Simulation summary

r2SCAN+rVV10 gives the reaction O-ZnEt* + O → O-ZnO* + Et (ligand's substitution by a radical; following O-H* + ZnEt2 → O-ZnEt* + C2H6; the grafted Zn is bonded to one O and one OH of the surface) on hydroxylated wurtzite ZnO(0001) (5.6 bridging OH nm⁻²) (1.08 nm² cell) (remark: other bonds change too; the polar slab has an unscreened field) a ZPE correction to the reaction energy, separated reactants → separated products of -0.06 eV.
HSE06 hybrid DFT predicts that a substitutional Zr atom in diamond (C) (charge -1, spin 1/2, about D2d symmetry, nucleus: C with 4 C at 1.54 to 1.55 Å, 4.37 Å from the atom with the most spin, mean of 8 alike) has a ¹³C hyperfine A-tensor eigenvalue closest to zero of 6.54 MHz, a middle principal component of the carbon-13 HFC tensor (ordered by magnitude) of 6.63 MHz, a principal ¹³C hyperfine coupling constant of largest magnitude of 7.76 MHz and a core spin-polarisation contribution to the ¹³C Fermi contact term of -0.15 MHz.
transition-state theory on rev-vdW-DF2//r2SCAN+rVV10 predicts that the reaction H2O(g) → OH* + H* (dissociative adsorption; OH goes to the In atom and H to the As atom) at a threefold atom at the trench's edge and the dimer atom that it bears (bare In and bare As) on clean InAs(001)-β2(2×4) (2.96 nm² cell) (remark: r2SCAN+rVV10 missed its lab check on barriers) has a log10 of the rate in s⁻¹ per unoccupied site for gas-phase reactant at 1 Torr crossing the barrier at 400 °C of -1.9, a log10 of the rate in s⁻¹ per unoccupied site for gas-phase reactant at 1 Torr crossing the barrier at 550 °C of -1.0, a log10 of the rate in s⁻¹ per unoccupied site for gas-phase reactant at 1 Torr crossing the barrier at 700 °C of -0.3, a log10(k/s⁻¹) from the adsorbed state at 400 °C of 4.1, a log10(k/s⁻¹) from the adsorbed state at 550 °C of 5.6 and a log10(k/s⁻¹) from the adsorbed state at 700 °C of 6.7.
PBEsol on HSE06 geometries predicts that a Ca dopant on an Al site complexed with a Ge dopant on an Al site in alpha-Al2O3 (charge +2, spin 1, about C1 symmetry) has a total spin-up minus spin-down population of the Al atoms of -0.01 electrons, a total spin-up minus spin-down population of the Ca atoms of 0.03 electrons, a total spin-up minus spin-down population of the Ge atoms of 0.00 electrons and a total spin-up minus spin-down population of the O atoms of 1.98 electrons.
HSE06 hybrid DFT gives a W interstitial in monoclinic HfO2 (with the pure elements as reservoirs) (remark: a lower state may be missing; a hybrid suits this metal reservoir poorly; not checked against measurements) a ΔEf(q = -1) with the Fermi energy at the VBM of 13.02 eV and a ΔEf(q = -2) with the Fermi energy at the VBM of 18.16 eV.
harmonic transition-state theory on r2SCAN+rVV10//rev-vdW-DF2 gives the reaction Rh(hfac)(CO)2* → Rh(CO)2* + hfac* on Rh(111) precovered with 4.5 C2H5 per nm² (1.57 nm² cell, hfac: hexafluoroacetylacetonate) (remark: the same calculation in rev-vdW-DF2 missed its lab check on clean surfaces' barriers; the slab's lower magnetic state isn't used; may be too fast, as any rise to the separated fragments isn't counted) a log10(kf/s⁻¹) at 200 °C of -6.7, a log10(kf/s⁻¹) at 300 °C of -3.6, a log10(kf/s⁻¹) at 400 °C of -1.3 and a log10 of the reactive sticking coefficient at 300 °C, neglecting site blocking by the layer of 0.0.
HSE06-D3(BJ)//r2SCAN+rVV10 gives the reaction BH2* + H* → BH* + H2(g) (elimination from an adsorbed fragment; the group's H leaves with the other site's H) at two bonded surface atoms (Ge-BH2 and Ge-H) on otherwise passivated Si(110):H surface (1.25 nm² cell) (remark: its k-points omit Γ, so the gap may be too wide) a calculated electronic gap of the thin slab model with its surface states prior to the reaction step of 2.33 eV, an ε_HOMO of the starting slab relative to the vacuum level of -5.51 eV, a position of the initial slab's lowest empty electronic state relative to E_vac of -3.18 eV, a calculated energy gap of the reacted thin slab including surface states once any gaseous product has left of 2.01 eV, a highest occupied orbital energy E_HOMO of the reacted slab (vacuum level at zero, any gaseous product desorbed) of -5.34 eV and a slab LUMO energy relative to vacuum after the reaction step (any gaseous product removed) of -3.33 eV.
ωB97M-V/SMD//B3LYP-D4 gives the third transition state in the aqueous cleavage of the Ge-O bond of Ge(OH)3-OSiH3 (a cluster model of SiGe's oxide) by OH⁻ (6 further explicit waters, etchant at 1 mol/L, associative path; at this point: Ge-O breaks) a Wiberg bond index of the Ge–O bond to the leaving group of 0.16, an IAO partial charge of the central Ge of 1.74 e and an IAO charge q(O) of the leaving atom of -1.05 e.